{"compound": "clean (100) surface of copper", "system": "reaction MoCl5 → MoCl4* + Cl* at a full inhibitor layer of aniline (bound by aniline → C6H6N* + ½ H2; 3.9 per nm²), 1.01 nm² cell, gas at 10 Pa", "method": "transition-state theory on r2SCAN+rVV10", "remark": "not checked against measurements; from a constrained structure, not a true saddle; the adsorbed precursor is ionized, so this holds only at about one per cell; the inhibitors move aside, over an unknown barrier; the top may be a constrained point on the way into the layer; with estimated vibrations", "Arrhenius activation energy E_a with the adsorbed state as initial state, T = 400 °C [eV]": 1.10, "log10 A (s⁻¹), reaction from the adsorbed state, 400 °C": 12.9, "log10 of the surface reaction rate constant relative to the adsorbed state, k in s⁻¹, T = 400 °C": 4.7, "log10(forward TOF / s⁻¹) at 400 °C, without the back reaction": 0.4}
{"compound": "amorphous SiO2 with 4.1 OH/nm²", "system": "reaction O-H* + TiI4 → O-TiI3* + HI at a full inhibitor layer of (dimethylamino)trimethylsilane (bound by SiMe3(NMe2) + H* → SiC3H9* + C2H7N; 2.8 per nm²), less one molecule per cell,, 1.45 nm² cell, gas at 10 Pa", "method": "transition-state theory on r2SCAN+rVV10", "remark": "not checked against measurements; one patch of a glass that a learned potential made; the slab has a lower form; with estimated vibrations", "Arrhenius activation energy E_a with the adsorbed state as initial state, T = 400 °C [eV]": 0.74, "log10 A (s⁻¹), reaction from the adsorbed state, 400 °C": 12.9, "log10 of the surface reaction rate constant relative to the adsorbed state, k in s⁻¹, T = 400 °C": 7.4, "log10 of the back-reaction rate constant in s⁻¹ at 400 °C": 10.0, "log10 of the reaction probability per surface collision at 400 °C": -6.9}
{"compound": "amorphous HfO2 with 6.7 OH/nm²", "system": "reaction C6H15OSi* + H2O → C6H16OSi + OH* at a full inhibitor layer of butyl(dimethylamino)dimethylsilane (bound by SiMe2(nBu)(NMe2) + H* → SiC6H15* + C2H7N; 2.5 per nm²), 1.19 nm² cell, gas at 10 Pa", "method": "transition-state theory on r2SCAN+rVV10", "remark": "this method missed its lab check on layers' densities and losses; crowded by its periodic images; one patch of a glass that a learned potential made", "Arrhenius activation energy E_a with the adsorbed state as initial state, T = 250 °C [eV]": 0.65, "log10 A (s⁻¹), reaction from the adsorbed state, 250 °C": 13.1, "log10 of the surface reaction rate constant relative to the adsorbed state, k in s⁻¹, T = 250 °C": 6.9, "log10 of the reaction probability per surface collision at 250 °C": -3.2}
{"compound": "clean (110) surface of tungsten", "system": "reaction Hf(NMe2)4 → C8H23HfN4* + H* (by C-H scission; Hf(NMe2)4 = tetrakis(dimethylamido)hafnium) at a full inhibitor layer of butylsilane (bound by SiH3(nBu) → SiC4H11* + ½ H2; 4.7 per nm²), 1.48 nm² cell, gas at 10 Pa", "method": "transition-state theory on optB88-vdW//r2SCAN+rVV10", "remark": "not checked against measurements; with estimated vibrations", "Arrhenius activation energy E_a with the adsorbed state as initial state, T = 250 °C [eV]": 2.54, "log10 of the surface reaction rate constant relative to the adsorbed state, k in s⁻¹, T = 250 °C": -15.9, "log10 of the reaction probability per surface collision at 250 °C": -27.9}
{"compound": "bare TiN(100)", "system": "reaction C4H11O3Si* + H2 → Si(nBu)(OH)3 + H* at a full inhibitor layer of butyltrihydroxysilane (bound by Si(nBu)(OH)3 → SiC4H11O3* + ½ H2; 5.6 per nm²), 1.78 nm² cell, gas at 10 Pa", "method": "transition-state theory on rev-vdW-DF2//r2SCAN+rVV10", "remark": "r2SCAN+rVV10 missed its lab check on layers' densities and losses; a higher saddle may lie on the way", "Arrhenius activation energy E_a with the adsorbed state as initial state, T = 250 °C [eV]": 2.92, "log10 of the surface reaction rate constant relative to the adsorbed state, k in s⁻¹, T = 250 °C": -18.3, "log10 of the back-reaction rate constant in s⁻¹ at 250 °C": 9.9, "log10 of the reaction probability per surface collision at 250 °C": -30.2}
{"compound": "H/Ru(0001) (θ = 1 ML, fcc hollows)", "system": "reaction MoOCl4 → MoOCl3* + Cl*, 1.01 nm² cell, gas at 10 Pa", "method": "transition-state theory on r2SCAN+rVV10", "remark": "this method missed its lab check on sticking probabilities; another reaction may be faster; crowded by its periodic images; the adsorbed molecule is an ion; the saddle may be that of another motion", "Arrhenius activation energy E_a with the adsorbed state as initial state, T = 250 °C [eV]": 0.55, "log10 A (s⁻¹), reaction from the adsorbed state, 250 °C": 12.6, "log10 of the surface reaction rate constant relative to the adsorbed state, k in s⁻¹, T = 250 °C": 7.3, "log10(forward TOF / s⁻¹) at 250 °C, without the back reaction": 3.7}
{"compound": "bare Mo(110)", "system": "reaction Mo(CO)6 → Mo(CO)5* + CO* at a full inhibitor layer of octylphosphonic acid (bound by OctPO3H2 → PC8H18O3* + ½ H2; 5.9 per nm²), less one molecule per cell,, 1.54 nm² cell, gas at 10 Pa", "method": "transition-state theory on rev-vdW-DF2//r2SCAN+rVV10", "remark": "not checked against measurements; from a constrained structure, not a true saddle; other bonds change too; the inhibitors move aside, over an unknown barrier; the reference layer relaxed to a lower form; the top may be a constrained point on the way into the layer; with estimated vibrations", "Arrhenius activation energy E_a with the adsorbed state as initial state, T = 250 °C [eV]": 4.44, "log10 of the surface reaction rate constant relative to the adsorbed state, k in s⁻¹, T = 250 °C": -33.8, "log10 of the reaction probability per surface collision at 250 °C": -46.5}
{"compound": "bare Pnma-NiSi(010) (b < a, c)", "system": "reaction RuCp2 → C10H9Ru* + H* (by C-H scission; RuCp2 = bis(cyclopentadienyl)ruthenium), 1.13 nm² cell, gas at 10 Pa", "method": "transition-state theory on optB88-vdW//r2SCAN+rVV10", "remark": "r2SCAN+rVV10 missed its lab check on sticking probabilities; a higher saddle may lie on the way; crowded by its periodic images; the adsorbed molecule has a nearly broken bond; the slab has a lower form; with estimated vibrations", "Arrhenius activation energy E_a with the adsorbed state as initial state, T = 250 °C [eV]": 1.34, "log10 of the surface reaction rate constant relative to the adsorbed state, k in s⁻¹, T = 250 °C": -0.6}
{"compound": "amorphous Si3N4 surface with 4.3 NH2 nm⁻² and 4.3 NH nm⁻²", "system": "reaction N-H* + Ru(EtCp)2 → N-Ru(EtCp)* + EtCpH (Ru(EtCp)2 = bis(ethylcyclopentadienyl)ruthenium) at a full inhibitor layer of pinacolborane (bound by HBpin + H* → BC6H12O2* + H2; 1.7 per nm²), less one molecule per cell,, 1.16 nm² cell, gas at 10 Pa", "method": "transition-state theory on HSE06-D3(BJ)//r2SCAN+rVV10", "remark": "not checked against measurements; its edge-sharing tetrahedra may be unusually reactive; one patch of a glass that a learned potential made; the slab has a lower form; with estimated vibrations", "Arrhenius activation energy E_a with the adsorbed state as initial state, T = 250 °C [eV]": 2.49, "log10 of the surface reaction rate constant relative to the adsorbed state, k in s⁻¹, T = 250 °C": -11.1, "log10 of the back-reaction rate constant in s⁻¹ at 250 °C": 10.5, "k_B T² d ln k_des/dT for the gaseous product at 250 °C [eV]": 0.87, "log10 of the desorption rate constant of the gaseous product in s⁻¹ at 250 °C": 10.0, "log10 of the reaction probability per surface collision at 250 °C": -19.0}
{"compound": "amorphous Al2O3 with 7.2 OH/nm²", "system": "reaction O-H* + MoO2Cl2 → O-MoO2Cl* + HCl at a full inhibitor layer of trimethoxy(phenyl)silane (bound by SiPh(OMe)3 + H* → SiC8H11O2* + CH4O; 1.8 per nm²), 1.11 nm² cell, gas at 10 Pa", "method": "transition-state theory on rev-vdW-DF2//r2SCAN+rVV10", "remark": "not checked against measurements; one patch of a glass that a learned potential made; the slab has a lower form; with estimated vibrations", "Arrhenius activation energy E_a with the adsorbed state as initial state, T = 400 °C [eV]": 0.85, "log10 of the surface reaction rate constant relative to the adsorbed state, k in s⁻¹, T = 400 °C": 6.8, "log10 of the back-reaction rate constant in s⁻¹ at 400 °C": 12.7, "log10 of the reaction probability per surface collision at 400 °C": -8.0}